Simulation summary

Task: estimate the DFT-r2SCAN result for a substitutional Al impurity paired with a substitutional Sn impurity in diamond (carbon) (charge +1) (remark: such values missed their lab check; one k-point can split like atoms by about 0.3 eV).
Answer: initial-state C 1s BE shift vs. the perfect crystal (avg. of 3 atoms, 1.8 Å from defect center) -0.13 eV, average initial-state C 1s core-level shift (CLS, binding-energy scale) from pristine bulk for 2 atoms in the shell 2.6 Å from the defect center, lower in value of the shell's 2 environments 0.74 eV, mean C 1s BE shift vs. defect-free bulk in the initial-state approximation (3 atoms 2.6 Å from the defect centre, higher-valued of 2 groups at this distance) 2.17 eV, initial-state C 1s BE shift vs. the perfect crystal (avg. of 3 atoms, 2.7 Å from defect center) -0.86 eV, initial-state C 1s BE shift vs. the perfect crystal (avg. of 3 atoms, 3.0 Å from defect center) 1.96 eV and initial-state C 1s BE shift vs. the perfect crystal (avg. of 2 atoms, 4.4 Å from defect center) 1.06 eV

Q: What does DFT-r2SCAN give for C on Si's site next to C on Si's site in 4H-SiC (P63mc) (4H polytype, charge +2, on the Si site with 4 C at 1.88 to 1.89 Å) (remark: such values missed their lab check)?
A: The C 1s XPS binding energy shift from the pristine host (initial-state approximation, one atom 2.9 Å away from the defect center) is 1.95 eV and the C 1s XPS binding energy shift from the pristine host (initial-state approximation, one atom 3.4 Å away from the defect center) is 2.40 eV.